DFT results

- Rh(acac)(cod) + SiH₂Cl₂ → Rh(SiHCl₂)(cod) + Hacac (gas phase), Hacac: acetylacetone (enol), acac: acetylacetonate, cod: 1,5-cyclooctadiene: ωB97X-D3(BJ) S(TS) − ΣS(isolated starting reactants) at 298 K and 1 bar for step 2 of 2 on the singlet path -161.4 J/(mol K), ΔZPVE (TS minus isolated reactants, singlet PES, step 2 of 2) -3.8 kJ mol⁻¹
- the gas-phase ligand exchange Ir(Me-amd)(CO)2 + SiH3N(CH3)2 → Ir(N(CH3)2)(CO)2 + SiH3N(C(CH3)(NCH3))(CH3), Me-amd: N,N'-dimethylacetamidinate: ωB97X-D3(BJ) S(TS) − ΣS(isolated starting reactants) at 298 K and 1 bar for step 2 of 2 on the singlet path -225.4 J/(mol K), ΔZPVE (TS minus isolated reactants, singlet PES, step 2 of 2) 7.7 kJ mol⁻¹
- protonolysis reaction Pt(CH₃O)F₅(g) + CH₃OH(g) → Pt(CH₃O)₂F₄(g) + HF(g): ωB97X-D3(BJ) (remark: a species has a lower, rearranged form) TS entropy for step 2 of 2 at 298 K and 1 bar relative to the separated reactants, triplet path -149.1 J/(mol K), zero-point part of the transition-state enthalpy, triplet route, step 2 of 2, relative to infinitely separated reactants -7.2 kJ mol⁻¹
- the gas-phase ligand exchange Rh(C2H4)2(acac) + AlCl3 → Rh(C2H4)2Cl + Al(acac)Cl2, acac: acetylacetonate: ωB97X-D3(BJ) S(TS) − ΣS(isolated starting reactants) at 298 K and 1 bar for step 1 of 2 on the singlet path -175.0 J/(mol K), ΔZPVE (TS minus isolated reactants, singlet PES, step 1 of 2) 0.5 kJ mol⁻¹